Simulation summary

crystal & space group & theory & refractive index at long wavelengths & electronic permittivity & refractive index at 589 nm & birefringence at long wavelengths & birefringence at 589 nm & Abbe number \\
\hline
C$_{7}$H$_{4}$N$_{2}$O$_{2}$ & P2$_{1}$2$_{1}$2$_{1}$ & r2SCAN+rVV10 shifted to the HSE06 gap & 1.87 & 3.49 & 1.95 & 0.083 & 0.104 & 12 \\